Computed values

| Crystal | Symmetry | Method | Result |
|---|---|---|---|
| GaZnAu3Ag | P2_1/m, no. 11 | r2SCAN | mean atoms-in-molecules (AIM) basin volume for Ag 16.3 Å³; mean atoms-in-molecules (AIM) basin volume for Au 19.7 Å³; mean atoms-in-molecules (AIM) basin volume for Zn 12.1 Å³; mean atoms-in-molecules (AIM) basin volume for Ga 13.3 Å³ |
| PdNF | P-1, no. 2 | r2SCAN+rVV10 | real part of the dielectric constant at a wavelength of 633 nm 5.2; imaginary part of the dielectric function at 633 nm 1.9 |
| In3Au2MgCa2 | Cm, no. 8 | r2SCAN | ħω_p (intraband, unscreened) 4.32 eV; minimum Drude plasma frequency over polarization directions 4.07 eV; lowest plasmon energy 11.31 eV; plasmonic figure of merit −ε′/ε″ at 633 nm 0.00; solar absorptivity of the opaque material 39 %; luminous transmittance of a 10 nm thick film 19 % |
| CoScLuSi2 | C2/m, no. 12 | r2SCAN | electric field gradient (EFG) Vzz at lutetium nuclei -8.80 ×10²¹ V/m²; lutetium electric field gradient (EFG) asymmetry parameter 0.89; magnitude of the Lu quadrupole coupling constant 743 MHz; highest-frequency Lu NQR line 146 MHz; electric field gradient (EFG) Vzz at scandium nuclei 0.53 ×10²¹ V/m²; scandium electric field gradient (EFG) asymmetry parameter 0.55 |
| PdRhCa2 | P4/mmm, no. 123 | r2SCAN | bare plasma frequency ωpl 5.45 eV; vF,rms 8.38 ×10⁵ m/s; ρ0λ product 14.3 ×10⁻¹⁶ Ω m²; minimum unscreened plasma frequency 4.87 eV; Drude plasma energy (maximum over directions) 5.71 eV; ρ0λ along the best axis 13.4 ×10⁻¹⁶ Ω m² |
| TaRb2FrTe4 | I-42m, no. 121 | r2SCAN+rVV10 shifted to the HSE06 gap | no(589 nm) 2.71; refractive index along the c axis at 589 nm 2.81 |
| Co7Mg4P6 | Im-3m, no. 229 | r2SCAN | ΔHf -0.54 eV/atom |
| Ca4AsS2Br | I4/mmm, no. 139 | r2SCAN+rVV10 | valence-band separation Ev1 − Ev2 0.00 eV |
| HfNiIrAl | F-43m | r2SCAN | stiffness matrix element C11 258 GPa; stiffness matrix element C12 173 GPa; stiffness matrix element C44 103 GPa |
| FeTi3N | Cmcm, no. 63 | r2SCAN | g(EF) 0.46 per eV per atom |
| NiCo2Y3 | P4/mmm, no. 123 | r2SCAN | mean atoms-in-molecules (AIM) basin volume for Y 15.7 Å³; mean atoms-in-molecules (AIM) basin volume for Co 23.0 Å³; mean atoms-in-molecules (AIM) basin volume for Ni 22.8 Å³ |
| CaPt2Zn | R-3m | r2SCAN | PDOS(EF) of calcium 3d orbitals per eV per atom of Ca 0.25; PDOS(EF) of platinum 5d orbitals per eV per atom of Pt 0.21; PDOS(EF) of zinc 3d orbitals per eV per atom of Zn 0.011 |